First-principles data

Task: estimate the DFT-PBEsol result for the (010) facet of Fe5Si in Cmmm (11.8-Å-thick slab).
Answer: γ_surf 3.13 J/m2

Task: estimate the DFT-r2SCAN result for the (010) surface of IrNiGe2 in Pmc21 (11.9 Å film).
Answer: γ_surf 2.38 J/m2

Task: estimate the vdW-DF2 result for the (010) surface of BeGeN2 in Pna21 (14.8 Å film) (remark: doubtful: it includes the strain energy of another functional's geometry).
Answer: γ_surf 1.87 J/m2

Q: What does EAM (force field) give for the (001) facet of Ta2Al in I41/amd (6.5-Å-thick slab)?
A: The γ_surf is 1.09 J/m2.